## boundary diffusion of the substitutional-Cl/Rh-site-vacancy pair along the Σ3 (112) symmetric tilt boundary with [11̄0] tilt axis in CsCl-type RhAl
DFT (r2SCAN) results
remark: not checked against measurements
segregation energy relative to the same defect in bulk RhAl (negative = favourable): -1.66 eV